Calculated properties

With binary-encounter-Bethe (BEB) theory on G0W0 levels//ωB97X-D3(BJ), we obtain for gaseous C2F4 (name: tetrafluoroethylene) (remark: this method missed its lab check) a total electron-impact ionization cross section at the peak of 7.78 Å².

With ωB97X-D3(BJ), we obtain for the vapor-phase conversion of WH3Cl3 and SiH4 into WH4Cl2 and SiH3Cl by exchange of ligands a W-H bond length in the first product (bond formed by the reaction) of 1.67 Å, a W–H Mayer bond order in the first product (new bond) of 0.90, a q_Hirshfeld(W) in product 1 of 0.42 e, a length of the new silicon–chlorine bond in the second reaction product of 2.05 Å, a MBO(Si–Cl) for the new bond in the second product of 1.13 and a partial atomic charge of silicon in the second product (Hirshfeld method) of 0.34 e.